At the DFT (r2SCAN) level, V3CoS8 (space group P63mc) shows a plasma energy of 0.95 eV, a root-mean-square Fermi velocity of 1.20 ×10⁵ m/s, a ρ·λ of 71.6 ×10⁻¹⁶ Ω m², a minimum plasma energy ħω_p of 0.74 eV, an ωp,max of 1.28 eV and a product of resistivity and electron mean free path along the most favourable axis of 43.0 ×10⁻¹⁶ Ω m². At the DFT (r2SCAN) level, Sr2Pd3Zn6 (space group P-62m) shows an absorption cross section per unit volume of a small sphere in water from 400 to 700 nm of 21 μm²/μm³ and an absorption cross section per unit volume of a small sphere in water from 700 to 1350 nm of 4.2 μm²/μm³. According to DFT (r2SCAN), TiNbRu (space group Cmcm) has a magnitude of e²qQ/h at the Nb site of 36.9 MHz, a highest Nb NQR frequency of 6.14 MHz, a main component Vzz of the EFG tensor at Ru of 2.84 ×10²¹ V/m², a ruthenium electric field gradient (EFG) asymmetry parameter of 0.59, a magnitude of e²qQ/h at the Ru site of 31.5 MHz and a highest Ru NQR frequency of 8.93 MHz. At the r2SCAN+rVV10 level, IrGdCl6 (space group C2) shows a saturation magnetization of 0.40 T. According to DFT (r2SCAN), In2Ti5Si2 (space group Cmce) has an electron occupation of the 3d subshell per titanium atom of 3.0, an occupied Ti 3d band center relative to the Fermi level of -1.52 eV, an electron occupation of the 5s subshell per indium atom of 1.2, an occupied In 5s band center relative to the Fermi level of -5.85 eV, an electron occupation of the 5p subshell per indium atom of 2.4 and an occupied In 5p band center relative to the Fermi level of -2.36 eV. According to DFT (r2SCAN), Mo4V3Nb (space group P4/mmm) has an imaginary part of the interband dielectric function at 3 eV of 22 and an imaginary part of the interband dielectric function at 5 eV of 16. At the DFT (r2SCAN) level, Ti8Ge2C3N3 (space group P-3m1) shows an enthalpy of formation of -1.29 eV atom⁻¹. At the hybrid DFT (HSE06) level, LaNiAgP2 (space group P4/nmm) shows a theoretical band gap Eg of 0.00 eV.